Simulation summary

Within r²SCAN+rVV10, a surface Hf atom (bonded to 6 O, and to Cl of the adsorbate; 1.8 Å below the adsorbate-free surface's top heavy atom; one of 3 alike) beside reacted ZrCl4 (split into Cl3Zr (on Hf and O) and Cl (on Hf)) on OH-terminated m-HfO2(-111) (terminal OH: 2.3 nm⁻², bridging OH: 2.3 nm⁻²) (surface coverage 0.76 nm⁻²) (remark: other products may be lower) is found to have a smallest bonded Hf–O distance of 2.01 Å, a longest Hf–O bond of 2.29 Å and a surface–adsorbate Hf–Cl bond length of 2.79 Å.